First-principles data

compound & case & method & remark & electric quadrupole coupling constant C_Q of the O-17 nucleus [MHz] & asymmetry ηQ of the quadrupole coupling tensor \\
\hline
a-InGaZnO₄ obtained at a quenching rate of 270 K ps⁻¹ & O atom (bonded to 3 In and 1 Ga at 2.14 to 2.22 Å), quenched sample no. 5, free of defects & r2SCAN & such values missed their lab check; a learned potential made the glass; the sign means little, as η is near 1 & 1.31 & 1 \\